Calculated properties

## Al1 In2 P3 in Cm
PET-OMat-S+D3(BJ) (machine-learned potential) results
average volume per atom: 24 Å^3/atom